Computed values

DFT-PBEsol run on Na-Ca compound NaCa2 in I4/mmm finished: enthalpy of formation = 0.04 eV/atom
r2SCAN+rVV10 run on Ca2Cu2Br in P63/mmc, wavelength: 633, thickness: 10 finished: metric chroma (C*) = 18, solar-weighted absorptance of a planar surface = 48 %, visible light transmittance of a 10 nm thick film = 52 %, width of the energy window where the principal components of Re ε differ in sign = 0.73 eV